First-principles data

crystal, symmetry, system, method, "lattice thermal conductivity along the c axis at 750 K (BTE, r2SCAN) [W/m-K]"
Ga5As3Te3, Cm, temperature: 750, r2SCAN, 3.19